First-principles data

compound; symmetry; theory; result
Hf5Sb4; P63/mcm; optB88-vdW; near-Fermi-level density of states (DOS, window half-width ≈ 0.4 eV) 0.547 states/eV per atom
V5Pt7; C2/m; PBEsol; average of the 12 shortest interatomic distances from the Pt site 2.711 Å